crystal & space group & functional & result \\
\hline
Pd2AuBi & Fm-3m, no. 225 & r2SCAN & Pd 4d contribution to N(E_F) in states per eV per Pd atom 0.24; Au 5d contribution to N(E_F) in states per eV per Au atom 0.085; Bi 6s contribution to N(E_F) in states per eV per Bi atom 0.047; Bi 6p contribution to N(E_F) in states per eV per Bi atom 0.43 \\
ScTi2Zn3 & P4/mmm & r2SCAN & interband imaginary permittivity ε″ at 0.5 eV 28; interband imaginary permittivity ε″ at 0.75 eV 27; interband imaginary permittivity ε″ at 1 eV 30; interband imaginary permittivity ε″ at 1.25 eV 28; interband imaginary permittivity ε″ at 1.5 eV 27; interband imaginary permittivity ε″ at 2 eV 20 \\
PmCuPBr & R-3m, no. 166 & r²SCAN+rVV10 & energy spacing of the two uppermost valence bands 0.00 eV \\
C12H14BiBr5N2 & P21/c, no. 14 & r²SCAN+rVV10 & ⟨V_Bader⟩(N) 11.5 Å^3; ⟨V_Bader⟩(H) 6.0 Å^3; ⟨V_Bader⟩(Bi) 21.9 Å^3; ⟨V_Bader⟩(C) 10.7 Å^3; ⟨V_Bader⟩(Br) 41.4 Å^3 \\
Ti3FeC & Cmcm & r2SCAN & volume scaling exponent of the magnetic moment 2.79; bulk modulus of elasticity 128 GPa \\
Fr2TlLaCl6 & Fm-3m & r²SCAN+rVV10 & m*_DOS (electrons) 23 m_e; conduction band effective density of states N_c at 300 K 2.8e+21 cm⁻³; gap to the next-higher conduction band 0.02 eV; hole effective mass m_h* 0.67 m_e; m_h* (DOS) 1.6 m_e; effective density of states for holes at T = 300 K 5e+19 cm⁻³ \\
CuSi & Pnma & r2SCAN & interband imaginary permittivity ε″ at 3 eV 25; interband imaginary permittivity ε″ at 5 eV 7.9 \\
Y3Pt2Au & P4/mmm & r2SCAN & N(E_F) 0.56 per eV per atom \\
AgOF2 & C2, no. 5 & r²SCAN+rVV10 & modulus of rigidity 8.3 GPa; modulus of elasticity 21.4 GPa; ν 0.29; density 4.09 g/cm³; bulk modulus of elasticity 11.7 GPa; universal anisotropic index 6.5 \\
Sc4Rh2Ga & R-3m, no. 166 & r2SCAN & free-carrier plasma frequency 2.96 eV; √⟨v_F²⟩ 3.38 ×10⁵ m/s; figure of merit ρ_0λ 19.8 ×10⁻¹⁶ Ω m²; minimum plasma frequency 2.79 eV; maximum plasma energy ħω_p 3.26 eV; ρλ product along the best axis 15.9 ×10⁻¹⁶ Ω m² \\
MoCrP & Pnma, no. 62 & r2SCAN & molybdenum 4d occupation number per atom 5.4; occupied Mo 4d band centre relative to E_F -3.16 eV; chromium 3d occupation number per atom 5.2; occupied Cr 3d band centre relative to E_F -2.49 eV; phosphorus 3p occupation number per atom 3.5; occupied P 3p band centre relative to E_F -5.64 eV \\
Ba2Sn & Pnma, no. 62 & HSE06 & calculated minimum direct energy gap 0.36 eV; calculated band gap with SOC 0.36 eV; calculated minimum vertical band gap in the presence of SOC 0.36 eV \\